First-principles data

[DFT-r2SCAN] Si-doped α-Ga2O3 (R-3c) with 6.25% of the Ga sites substituted (2.6×10²¹ cm⁻³), periodic array of neutral dopants, at the undoped r2SCAN lattice (remark: not checked against measurements): spin-orbit correction to the Fermi energy measured from the conduction band minimum of the undoped host with rigid bands at the same electron density = 0.000 eV
[DFT-r2SCAN] Zn2SnO4 (P4122) with Ti on 12.5% of the Zn sites (3.1×10²¹ cm⁻³), periodic array of neutral dopants, site beside 6 O, at the undoped r2SCAN lattice (remark: not checked against measurements): spin-orbit correction to the Fermi energy measured from the conduction band minimum of the undoped host with rigid bands at the same electron density = -0.001 eV